Within LAK with a full core hole on r2SCAN geometries, an O atom (of a hydroxyl; neighbours Ga at 1.89 Å (which has 4 O), Ga at 1.90 Å (4 O); H at 0.991 Å; 0.99 Å from the defect) at interstitial H (charge +1; as a hydroxyl; nearest metals Ga at 2.4 Å, Ga at 2.5 Å, Ga at 2.7 Å, Ga at 3.1 Å and Ga at 3.4 Å) in amorphous Ga-Zn mixed oxide with a molar Ga-to-Zn ratio of 5:1 (broadened by 1 eV, energy scale aligned to the experimental peak of ZnO) (remark: not checked against measurements; a learned potential made the glass; includes a lasting rearrangement of the glass) is found to have an O K-edge absorption cross section at the 1st of 3 peaks of 1.17 Mb, an oxygen K-edge photoabsorption cross section at peak 2 of 3 of 1.35 Mb and a photoabsorption cross-section σ at the 3rd of 3 O K-edge peaks of 0.54 Mb. One He atom captured by the Zr monovacancy in ZrSi₂ (Cmcm) (He at a site neighboring 10 Si) was studied in r2SCAN (remark: not checked against measurements), where its binding energy of interstitial helium to the vacancy excluding ZPE (positive for attraction) equals 2.32 eV and its vacancy trapping energy of interstitial helium with zero-point correction (positive when trapping is favorable) equals 2.36 eV. an α-In2Se3-type monolayer of In2O3 (relaxed from a polar start, fourfold metal below and sixfold above) was studied in PBEsol with spin-orbit coupling (remark: not checked against measurements; another form is lower than the polar one), where its vacuum-aligned VBM at K (upper-side vacuum) equals -7.974 eV and its CBM at Γ vs. vacuum (top surface) equals -7.617 eV. Within HSE06, O-site C with added H close to the a-SiO₂/a-InGaZnO₄ interface (2.5 angstroms inside the InGaZnO₄ (amorphous) from interface 2) (remark: one site in one model; includes a wider rearrangement of the stack; its depth differs with its charge; not checked against measurements) is found to have an energy gain on capture of a free H atom (positive if bound) without change of the charge state +1 of 3.97 eV, an energy gain on capture of a free H atom (positive if bound) without change of the charge state 0 of 2.93 eV and an energy gain on capture of a free H atom (positive if bound) without change of the charge state -1 of 4.31 eV. Within HSE06, the V_Mo–H_ad complex (V = vanadium) in free-standing ML 2H-MoS₂ (remark: a charge is only barely stable; such values missed their lab check) is found to have an acceptor ionization energy (0/-) of 2.12 eV, a (0/-) thermodynamic transition level below the conduction band edge of 0.10 eV and a (0/-1) transition level referenced to vacuum of -4.26 eV. Within HSE06, Zr at the In position in ordered In₀.₅Al₀.₅P (P4̄m2) (remark: a lower state may be missing; this method missed its lab check on levels) is found to have an emission bandwidth at 300 K for hole capture by a center of charge 0 of 0.23 eV. Within r2SCAN with HSE06 band edges, Cu at the Al position in ordered Ga₀.₂₅Al₀.₇₅P (P4̄3m) (ordered alloy, under the most favorable growth conditions for the defect, Δμ_Cu = -0.08 eV and Δμ_Al = -1.28 eV relative to the elemental phases) (remark: the defect may not keep this charge in a larger cell; not checked against measurements) is found to have a formation energy E_f of the defect with charge +2 for a Fermi level at the top of the valence band of 2.38 eV. Within harmonic transition-state theory on RPBE//rev-vdW-DF2, bond scission in adsorbed SiHCl₃ yielding SiCl₃* + H* on the Ni/Si termination of NiSi(010) (Miller indices for b < a < c) (remark: the reactant is unbound in this method, so this means little) is found to have a base-10 logarithm of the forward reaction rate constant in s⁻¹ at 200 °C of 12.6, a base-10 logarithm of the forward reaction rate constant in s⁻¹ at 300 °C of 12.6 and a base-10 logarithm of the forward reaction rate constant in s⁻¹ at 400 °C of 12.6. Within rev-vdW-DF2, the transfer of one hydrogen atom from CH₃CH(CH₃)OH* to the surface, leaving CH₃CH(CH₂)OH*, on Rh(111) initially covered with 1.9 Cp rings/nm² (supercell area of 1.57 nm²) (remark: this method missed its lab check on clean surfaces' barriers; the clean surface's cell may differ in width) is found to have a change in transition-state energy from the clean surface, with both energies relative to the gas of 0.17 eV. Ti on Hf's site next to a vacancy of O in monoclinic HfO2 (P21/c) (in its lowest form at each charge) was studied in HSE06 (remark: the supercell may bias an open shell's anisotropy; not checked against measurements), where its CTL (+1/0) referenced to the valence band edge, cell volume changed hydrostatically by -1.5% equals 4.172 eV, its CTL (+1/0) referenced to the valence band edge, cell volume changed hydrostatically by +1.5% equals 4.184 eV, its CTL (+1/0) referenced to the valence band edge, -2% in-plane biaxial strain on (001) equals 4.262 eV, its CTL (+1/0) referenced to the valence band edge, +2% in-plane biaxial strain on (001) equals 4.134 eV, its thermodynamic transition level ε(+1/0) relative to the valence band maximum, uniaxial stress along [100] giving -1% strain equals 4.197 eV and its thermodynamic transition level ε(+1/0) relative to the valence band maximum, uniaxial stress along [100] giving +1% strain equals 4.147 eV. Within DD-r2SCAN, vanadium (V, which isn't a vacancy) on Zr's site in monoclinic ZrO2 (P21/c) (net spin 1 μB at charge 0 and 2 μB at charge -1) (remark: such values missed their lab check) is found to have a relaxation energy in charge state 0, from the equilibrium geometry of charge state -1 of 1.13 eV, a S (q = 0, from the q = -1 geometry) of 27, an effective phonon energy ħΩ in charge state 0, along the 0/-1 configuration coordinate of 37 meV, a relaxation energy in charge state -1, from the equilibrium geometry of charge state 0 of 1.52 eV, a S (q = -1, from the q = 0 geometry) of 39 and an effective phonon energy ħΩ in charge state -1, along the 0/-1 configuration coordinate of 35 meV. Within r2SCAN+rVV10, antipolar o-ZrO₂ (Pbca) with 6.25% of cation sites occupied by Sr and 12.5% by Nb (stress-free, Zr₂₆Nb₄Sr₂O₆₄ SQS supercell, one configuration) is found to have an ECN of O of 3.3 and a mean interatomic distance from O to its bonded neighbors of 2.132 Å. Within PBEsol ΔSCF on r2SCAN+rVV10 geometries, a Mg atom (in C5H5Mg; bonded to 5 C, and to Ge of the surface) of the adsorbed product of the step Ge-H* + MgCp2 → Ge-Mg(C5H5)* + CpH on Ge(100)-(2×1):H with H–Ge–Ge–H dimers (θ = 0.78 nm⁻²) (remark: not checked against measurements; the product may have lower forms) is found to have a Mg 2p3/2 binding energy shift with respect to the Mg atom bonded to 10 C in MgCp2 vapour of -1.33 eV. the dissociation of adsorbed CH₃OH into adsorbed CH₃O and H on Cl-precovered Mo(110) (5.3 Cl atoms per nm²) (supercell area of 1.12 nm²) was studied in optB88-vdW//rev-vdW-DF2 (remark: the same calculation in rev-vdW-DF2 missed its lab check on clean surfaces' barriers; the layer rearranges into a higher form than its reference, and a lower one may exist; any barrier to entering the layer is left out), where its transition-state level on the energy profile, with the gas-phase reactant as zero equals -0.20 eV. Within r2SCAN, an In atom (bonded to 5 O; to 6 O without the defect; 2.50 Å from the defect) at an O vacancy (charge +2; the missing O was bonded to 2 In, 1 Ga and 1 Zn; nearest metals Zn at 2.2 Å, Ga at 2.3 Å, In at 2.5 Å, In at 2.5 Å and Ga at 3.2 Å) in a-In–Ga–Zn–O with cation ratio In:Ga:Zn = 4:1:1 (remark: not checked against measurements; a learned potential made the glass; includes a lasting rearrangement of the glass; without the cell's charged background, about 0.2 eV higher per unit of positive charge; with the core hole its sign may differ) is found to have an initial-state In 1s core-level shift (CLS) from the mean In binding energy in the defect-free film of 0.14 eV and a change in the atom's initial-state In 1s binding energy on introducing the defect of 0.01 eV. Within r2SCAN, Ca on Zr's site in HfZrO4 (P-1) (an ordered alloy) is found to have a number of unpaired electrons in the 0 charge state of 0.0, a number of unpaired electrons in the -1 charge state of 1 and a number of unpaired electrons in the -2 charge state of 0.0. initially bare anatase TiO2(001), after replacing 7.0 O per nm² by 2 Br each (1.28 nm² cell) was studied in r2SCAN+rVV10 (remark: a rebuilt layer, which a real surface needn't reach; the starting surface has a lower form), where its avg. Bader partial charge, added Br on 1 Ti equals -0.47 e and its average Br-Ti distance for added Br with 1 bonded Ti neighbors equals 2.356 Å. Within B3LYP-D4/C-PCM, the first transition state in the aqueous oxidation of the Ge-Ge bond of GeH2(OH)-GeH3 (a cluster model of germanium) by H2SO5 (3 further explicit waters, etchant at 1 mol/L, its parts already together, multistep oxidation; at this point: Ge-O forms) is found to have a r(Ge–Ge_leaving) of 2.435 Å, an imaginary-mode frequency νi (magnitude) of 46 cm^-1, a d(Ge–O) of the forming bond of 3.115 Å and an angle between the incoming and leaving groups at the reaction center of 72 degrees. Within DD-r2SCAN, a Rh interstitial defect in zinc-blende GaAs (N↑ − N↓ equivalent to 2 μB at q = +1 and 1 μB at q = 0) is found to have a (+/0) thermodynamic transition level above the valence band edge of 0.81 eV and a donor ionization energy (+/0) of 0.54 eV. The reaction NH3 → NH2* + H* (dissociative adsorption) on bare (0001) face of low quartz (SiO₂) terminated by siloxane groups (cell area 1.44 nm²) was studied in transition-state theory on HSE06-D3(BJ)//r2SCAN+rVV10 with a ωB97M-V cluster correction (remark: r2SCAN+rVV10 missed its lab check on barriers; another bond may react more easily; may be largely strain; the saddle may be that of another motion), where its log10 of the gas-surface reaction rate per available site (s⁻¹) at a reactant partial pressure of 1 Torr and 100 °C equals -26.5, its log10 of the gas-surface reaction rate per available site (s⁻¹) at a reactant partial pressure of 1 Torr and 200 °C equals -20.4, its log10 of the gas-surface reaction rate per available site (s⁻¹) at a reactant partial pressure of 1 Torr and 300 °C equals -16.5 and its log10 of the gas-surface reaction rate per available site (s⁻¹) at a reactant partial pressure of 1 Torr and 400 °C equals -13.6. A defect pair of Si at the Al position and Ca at the Al position in alpha-Al₂O₃ (charge +1, spin 1/2, about C1 symmetry, nucleus: Al with 6 O at 1.80 to 2.01 Å, 2.0 Å from the atom with the most spin) was studied in r2SCAN on HSE06 geometries (remark: the isotropic part lacks core polarization), where its ²⁷Al Fermi contact coupling A_iso equals -12.8 MHz and its ²⁷Al dipolar hyperfine coupling b (A∥ = a_iso + 2b) equals 0.59 MHz. An O atom (neighbours Ga at 1.84 Å (which has 4 O), In at 2.11 Å (5 O), In at 2.22 Å (5 O)) in a-In–Ga–Zn–O with cation ratio In:Ga:Zn = 2:2:1 (sample 6, generated by quenching, no defect introduced, smeared by 1 eV, energy axis anchored to the peak position measured for ZnO) was studied in r2SCAN with half a core hole (remark: such values missed their lab check; a learned potential made the glass), where its leading-edge position of the O K-edge XAS at σ_abs = 0.25 Mb equals 531.57 eV, its absorption-weighted mean photon energy ⟨E⟩ at the O K edge from 528 to 548 eV equals 538.48 eV, its O K-edge XAS peak position (1st of 3 peaks) equals 534.3 eV, its position of the 2nd of 3 oxygen K-edge absorption peaks equals 537.8 eV and its O K-edge XANES peak position (peak 3 of 3) equals 544.1 eV. An O atom (bonded to 4 In; 3.35 Å from the defect) at an O vacancy (charge 0; the missing O was bonded to 3 In; nearest metals In at 1.8 Å, In at 1.9 Å, In at 2.2 Å, Zn at 3.4 Å and Zn at 3.5 Å) in amorphous In-Zn oxide (In:Zn = 5:1) was studied in HSE06 on r2SCAN geometries (remark: such values missed their lab check; a learned potential made the glass; it may ionize in a larger cell; includes a lasting rearrangement of the glass), where its nuclear quadrupole coupling constant C_Q of ¹⁷O equals 3.04 MHz. An O atom (of a hydroxyl; neighbours Zn at 1.95 Å (which has 4 O), Zn at 2.03 Å (5 O), In at 2.40 Å (5 O); H at 0.970 Å; 0.97 Å from the defect) at interstitial H (charge -1; as a hydroxyl; nearest metals Zn at 2.5 Å, Zn at 2.5 Å, In at 2.7 Å, Ga at 2.7 Å and Zn at 3.2 Å) in a-In–Ga–Zn–O with cation ratio In:Ga:Zn = 2:1:3 was studied in r2SCAN (remark: such values missed their lab check; a learned potential made the glass; it may ionize in a larger cell; metals trap two of the electrons, and in HSE06 such forms are almost never as stable as charge +1), where its nuclear quadrupole coupling constant C_Q of ¹⁷O equals -6.08 MHz and its electric field gradient asymmetry parameter equals 0.58.